Simulation summary

compound & symmetry & system & functional & result \\
\hline
Ag2Au2In & C2/c & (20-1) surface & DFT-r2SCAN & work function Φ 4.64 eV \\
orthorhombic PCl2F & Pnma, #62 & - & r2SCAN+rVV10 & density 2.09 g cm⁻³; energy above the lowest-energy combination of other phases 39 meV/atom; energy of cohesion 3.16 eV per atom \\
Cs2MgF4 & I4/mmm & - & DFT-r2SCAN & bulk elastic modulus 38 GPa \\
orthorhombic scandium monoxide & Pmmn, #59 & - & DFT-r2SCAN & density 3.52 g cm⁻³; energy above the lowest-energy combination of other phases 76 meV/atom; energy of cohesion 6.57 eV per atom; DOS at EF 0.21 per eV per atom \\
(112) orthorhombic Ho4NiRh3 surface & Pmmm, #47 & no spin & DFT-r2SCAN & work function Φ 3.57 eV \\
hexagonal BaAgAs & P6_3/mmc, #194 & - & HSE06 with spin-orbit coupling & calculated bandgap energy 0.55 eV \\
Cd4BeTe5 & Imm2 & - & r2SCAN+rVV10 & bulk elastic modulus 45 GPa \\
Ruddlesden–Popper Sr3Ti2O7 & - & - & DFT-HSE06 & calculated direct band gap 3.74 eV \\